Simulation summary

At the PBEsol level, scandium cadmium indium oxide (ScCdInO₄) [No. 160] (-1% isotropic strain within the (112̄0) plane) shows a volume of 13.6 Å³/atom.
According to rigid-ion Morse (force field), MgZnSi2O6 [R3] has an elastic constant C44 of 63.73 GPa, a Poisson's ratio (Hill average) of 0.322, a longitudinal speed of sound in a polycrystal of 8.249 km/s, a transverse speed of sound in a polycrystal of 4.229 km/s and an elastic Debye temperature of 674.0 K.
According to PET-OMat-S (machine-learned potential), InGa3Al2P2As4 [P1] (+2% uniaxial strain along [100], other dimensions held) has an energy relative to the unstrained cell of 3.339 meV/atom and a uniaxial stress, positive in tension of 2.280 GPa.
According to revPBE, PdTi₃Ge₂Si₂ [No. 6] has a density of states within about 0.2 eV of the Fermi level of 0.731 states/eV per atom.
At the r2SCAN level, GeSiN₂O [No. 8] shows a calculated band gap of 4.37 eV.
At the HSE06@PBE level, Hg₄GeS₆ [No. 9] (-0.75% isotropic strain within the (001) plane) shows a calculated smallest direct gap of 1.119 eV.
According to r2SCAN+rVV10, vanadium tungsten oxide (VWO₅) [No. 107] (keeping the SnWO₅ lattice) has a density of states within about 0.2 eV of the Fermi level of 0.323 states/eV per atom, a spin polarisation near the Fermi level of 99.92 % and a largest spin moment on one atom of 1.033 μB.
According to AM05, Ba2AlNbO6 [P4/mmm] has a calculated band gap of 0.34 eV.
According to LDA, a free-standing 2D crystal of MgZnPI (uniaxial strain of +1% in the sheet plane, transverse to the shortest primitive vector) (remark: doubtful) has an electron affinity of 2.49 eV.
At the LDA level, Si₂GeSn [No. 115] (-2% [001] uniaxial strain) shows a lowest optical phonon at the zone centre (negative if imaginary) of 67.00 cm⁻¹.
At the HSE06 level, Hg6S5Se [P3m1] (on the lattice of Cd6S5Se) shows a calculated band gap of 0.16 eV.
According to r2SCAN, a sheet of Bi2Br3I3 (+1.2% uniaxial strain in its plane, at right angles to a shortest lattice vector) (remark: doubtful) has an ionization potential of 7.06 eV.
According to PBE+D3(BJ), HfMo2ReS8 [P3m1] (on the lattice of TiMo2ReS8) has a mean distance to the nearest neighbour of 2.420 Å and a mean distance from the Hf site to its 6 nearest neighbours of 2.482 Å.
At the PET-MAD-S 1.6 (machine-learned potential) level, SnSi₄CGe₄ [No. 8] (-0.8% isotropic strain within the (001) plane) shows a volume of 19.6 Å³/atom.
At the PBEsol level, tantalum niobium nitride (Ta₂Nb₃N₅) [No. 187] (+1.2% isotropic strain within the (0001) plane) shows an energy relative to the unstrained cell of 7.295 meV/atom and a mean in-plane stress, positive in tension of 9.096 GPa.
At the r2SCAN level, a free-standing 2D crystal of Bi₃AsSe₆ (uniaxial strain of +1.2% parallel to the shortest primitive vector) shows a hole mass (harmonic mean over directions) of 1.249 m_e.